Calculated properties

| Formula | Space group | System | Functional | Remark | Result |
|---|---|---|---|---|---|
| CaC2-type LuC2 | - | - | optB88-vdW | - | electronic DOS in a window of about ±0.2 eV centered on the Fermi energy 0.230 states/eV per atom; average Fermi velocity 10.07 10⁵ m/s |
| TaWCo6 | P4/mmm | - | GGA-PBE | - | electronic DOS in a window of about ±0.2 eV centered on the Fermi energy 0.948 states/eV per atom |
| La3Mg | Pm-3m | - | optB88-vdW | doubtful | electronic DOS in a window of about ±0.2 eV centered on the Fermi energy 1.311 states/eV per atom; average Fermi velocity 3.304 10⁵ m/s |
| TaTiRu2 | P4/mmm | +1.5% biaxial strain in the (100) plane | LAK | - | electronic DOS in a window of about ±0.2 eV centered on the Fermi energy 0.657 states/eV per atom |
| Zr2NbN3 | I4/mmm | uniaxial [001] strain of +1% | WC | - | electronic DOS in a window of about ±0.2 eV centered on the Fermi energy 0.403 states/eV per atom |
| MnP-type NiSi | - | - | DFT-LDA | - | electronic DOS in a window of about ±0.2 eV centered on the Fermi energy 0.268 states/eV per atom |
| TaO2 | P4_2/mnm | same cell size and shape as HfO2 | r²SCAN | - | electronic DOS in a window of about ±0.2 eV centered on the Fermi energy 0.670 states/eV per atom |
| ordered Cu3Sn0.5Si0.5 | Pmm2 | uniaxial [010] strain of -1.2% | GGA-PBEsol | - | electronic DOS in a window of about ±0.2 eV centered on the Fermi energy 0.249 states/eV per atom; elastic strain energy 0.634 meV atom⁻¹; uniaxial stress (tension positive) -1.036 GPa |
| Sc3Nb3Bi2 | Amm2 | at 2 gigapascals | DFT-LDA | - | electronic DOS in a window of about ±0.2 eV centered on the Fermi energy 0.916 states/eV per atom |
| CoRuNi2 | C2/m | - | GGA-PBE | - | electronic DOS in a window of about ±0.2 eV centered on the Fermi energy 1.522 states/eV per atom; average Fermi velocity 2.448 10⁵ m/s; spin polarisation near the Fermi level -20.21 %; largest on-site spin moment 1.430 Bohr magnetons |
| ordered W0.5Mo0.5CoAl2 | Pmm2 | - | vdW-DF-cx | not the ground state | electronic DOS in a window of about ±0.2 eV centered on the Fermi energy 0.829 states/eV per atom; spin polarisation near the Fermi level 4.79 %; largest on-site spin moment 0.572 Bohr magnetons |
| RuNbN2 | P3m1 | - | SCAN | - | electronic DOS in a window of about ±0.2 eV centered on the Fermi energy 0.384 states/eV per atom; average Fermi velocity 5.574 10⁵ m/s |
| Li2InSn | P6_3/mmc | at 2 gigapascals | r²SCAN | - | electronic DOS in a window of about ±0.2 eV centered on the Fermi energy 0.522 states/eV per atom |
| W3Ru | P2/m | - | TPSS | - | electronic DOS in a window of about ±0.2 eV centered on the Fermi energy 0.857 states/eV per atom; average Fermi velocity 4.479 10⁵ m/s |
| ZnLi | Pm-3m | - | DFT-LDA | - | electronic DOS in a window of about ±0.2 eV centered on the Fermi energy 0.312 states/eV per atom; average Fermi velocity 10.46 10⁵ m/s |
| Li2Ga | P6_3/mmc | same cell size and shape as Ti2Ga | DFT-LDA | - | electronic DOS in a window of about ±0.2 eV centered on the Fermi energy 0.351 states/eV per atom |
| Pb2TiRuO6 | Pmm2 | - | AM05 | doubtful: the k-mesh, or the interpolation on it, may be too coarse | electronic DOS in a window of about ±0.2 eV centered on the Fermi energy 0.394 states/eV per atom; spin polarisation near the Fermi level 19.10 % |
| Si3GeSn2 | Imm2 | -1.5% uniaxial strain along [010] | GGA-PBE | - | electronic DOS in a window of about ±0.2 eV centered on the Fermi energy 0.073 states/eV per atom; elastic strain energy 1.611 meV atom⁻¹; uniaxial stress (tension positive) -1.435 GPa |
| rock-salt VC | - | - | GGA-PBEsol | - | electronic DOS in a window of about ±0.2 eV centered on the Fermi energy 0.553 states/eV per atom; average Fermi velocity 4.748 10⁵ m/s |
| Hf4C3N | Pm-3m | +2.4% biaxial strain in the (001) plane, other dimensions held | GGA-PBE | - | electronic DOS in a window of about ±0.2 eV centered on the Fermi energy 0.182 states/eV per atom; elastic strain energy 25.83 meV atom⁻¹; mean biaxial stress (tension positive) 13.28 GPa |
| rock-salt InTe | - | - | r²SCAN | - | electronic DOS in a window of about ±0.2 eV centered on the Fermi energy 0.480 states/eV per atom; average Fermi velocity 9.471 10⁵ m/s |
| HgIn | R-3m | (0001) plane strained biaxially by -1.5% | PBE+D4 | - | electronic DOS in a window of about ±0.2 eV centered on the Fermi energy 0.440 states/eV per atom; average Fermi velocity 12.15 10⁵ m/s |
| PtNiAl | P3m1 | - | GGA-PBEsol | - | electronic DOS in a window of about ±0.2 eV centered on the Fermi energy 0.660 states/eV per atom; average Fermi velocity 4.476 10⁵ m/s |
| ordered Ta0.5Nb1.5Mo | P-3m1 | shear strain of +2.25% between the [0001] and [1-100] directions | GGA-PBEsol | - | electronic DOS in a window of about ±0.2 eV centered on the Fermi energy 0.835 states/eV per atom; elastic strain energy 1.680 meV atom⁻¹; τ 1.506 GPa |